DFT results

r2SCAN+rVV10 gives Mn substituting for Ni in V3Ni [Pm-3n] (1 in 8) a density of electronic states g(E) within roughly 0.4 eV on either side of the Fermi level of 1.142 states/eV per atom.

DFT (LDA) gives Cu [Fm-3m] a density of electronic states g(E) within roughly 0.4 eV on either side of the Fermi level of 0.293 states/eV per atom.